DFT results

Crystal & Space group & System & Method & Remark & a$_{iso}$(⁷³Ge) [MHz] & Uniaxial part (A∥ − A$_{iso}$)/2 of the Ge-73 hyperfine tensor [MHz] \\
\hline
diamond-cubic Ge & Fd-3m & Ga on Ge's site next to a vacancy of Ge, at the measured lattice, charge -2, spin 1/2, about Cs symmetry, nucleus: Ge with 4 Ge at 2.45 Å, 4.29 Å from the atom with the most spin, mean of 2 alike & DD-PBE0 on HSE06 geometries & probably depends on the cell's size; sensitive to the k-mesh; the isotropic part lacks core polarization & -3.70 & -1.07 \\